Computed values

DFT-PBEsol run on Cd3HgSeS3 in Ima2 finished: electron effective mass m* = 0.05 m0